First-principles data

compound, case, theory, remark, ⟨ε_∞⟩
tetragonal (P42/nmc) Hf0.5Zr0.5O2 with Se on 3.12% of the anion sites, "stress-free, one quasi-random Hf16Zr16O62Se2 cell", r2SCAN, "not checked against measurements; the tetragonal cell is distorted, and is tetragonal only on average", 5.06